Calculated properties

compound & symmetry & case & theory & result \\
\hline
NbTaSe2Te2 & P-6m2 & - & r²SCAN & density of states within about 0.2 eV of the Fermi level 0.981 states/eV per atom \\
Sn$_5$Ge$_7$ & P3 & - & PET-OMAD-S (machine-learned potential) & volume 27.5 Å³ per atom \\
Ba$_2$TiSnO$_6$ & P4/mmm & - & r²SCAN & lattice constant a 5.744 Å; lattice constant c 4.079 Å; density 6.630 g/cm³; mean distance to the nearest neighbour 2.176 Å; shortest distance from O to its first shell of neighbours 1.980 Å; longest distance from O to its first shell of neighbours 2.082 Å \\
ordered Hf$_{0.5}$Zr$_{0.5}$Cl$_4$ & P2 & - & r2SCAN+D3(BJ) & lattice constant a 6.195 Å; lattice constant b 7.331 Å; lattice constant c 6.300 Å; density 3.396 g/cm³; mean distance to the nearest neighbour 2.380 Å; β of the conventional cell 109.0 ° \\
MnFe$_2$Ga$_3$O$_9$ & Cmcm & - & PBE+U & volume 10.9 Å³ per atom \\
HfSnS$_4$ & P-4m2 & - & GGA-PBE & density of states within about 0.2 eV of the Fermi level 0.103 states/eV per atom \\
Na$_2$SnAs$_2$ & Ibam & - & SCAN & computed band gap 0.95 eV \\
MoIr & R-3m & - & GGA-PBEsol & density of states within about 0.2 eV of the Fermi level 0.794 states/eV per atom; mean Fermi velocity 6.414 10⁵ m/s; energy relative to the P-3m1 structure -229.0 meV/atom \\
LuAlO$_3$ & P6$_3$/mmc & -1% isotropic strain within the (10-10) plane & PET-OMAD-S (machine-learned potential) & energy relative to the unstrained cell 2.556 meV/atom; mean in-plane stress, positive in tension -3.392 GPa \\
Mo$_4$InSe$_8$ & F-43m & - & GGA-PBEsol & density 6.950 g/cm³; mean distance to the nearest neighbour 2.491 Å; lattice constant a 10.26 Å; mean distance from the In site to its 4 nearest neighbours 2.531 Å \\
Hf$_3$NbFe$_8$ & P3m1 & +1.6% uniaxial deformation along [0001] & GGA-PBE & density of states within about 0.4 eV of the Fermi level 1.023 states/eV per atom; spin polarisation near the Fermi level -7.67 %; largest spin moment on one atom 1.794 μB; energy relative to the unstrained cell 2.546 meV/atom; uniaxial stress, positive in tension 3.706 GPa \\
Pd$_5$CoSi$_2$Ge & Amm2 & - & LDA & density of states within about 0.2 eV of the Fermi level 0.448 states/eV per atom \\